DFT-r2SCAN predicts that BaTe4 [P21/c] has a calculated Eg^dir of 1.22 eV.
r2SCAN+rVV10 gives NbTaNa2Te4 [Pmmn] a formation energy from the elements of -0.70 eV/atom.